| Formula | Case | Functional | Remark | Segregation energy relative to the most stable bulk Ru site (negative = bound) [eV] |
|---|---|---|---|---|
| interstitial O at the asymmetric 22° grain boundary (10 -9 -1 7)/(5 -11 6 7) in hcp Ru | site ranked 129 of 136 from the most stable by a learned potential, 0.84 solute atoms per nm² | r2SCAN meta-GGA | not checked against measurements; the solute changed the boundary's structure | -0.37 |